DFT results

crystal	case	method	remark	energy of the solute at its most stable segregation site minus that on a substitutional site in bulk Al3Sc [eV]
Si substituting for Al at the coincidence interface of Al3Sc(111) with Si-terminated 3C-SiC(111)	one solute atom per 1.16 nm², matched at 4:13 surface cells, rotated by 13.9°, SiC strained by 4.1% and 4.1%	RPBE	not checked against measurements; an idealized interface, with no sites tried inside the SiC	-0.37